Simulation summary

Q: What does r²SCAN give for monoclinic Sc2Ag8Zn in C2/m, No. 12?
A: The ΔEf is -0.12 eV/atom.

Q: What does r²SCAN give for tetragonal Ca2IrSi2 in P4/mbm, No. 127?
A: The ΔEf is -0.70 eV/atom.

Q: What does r²SCAN give for tetragonal Zr2Co2Au in P4/mbm, No. 127?
A: The ΔEf is -0.38 eV/atom.

Q: What does r²SCAN+rVV10 give for Cs2RbMgI5 in Immm?
A: The ΔEf is -1.54 eV/atom.